Computed values

Compound	Symmetry	Method	Average electron effective mass [mₑ]
GaB4P4Sb	I-4, #82	DFT (LDA)	0.31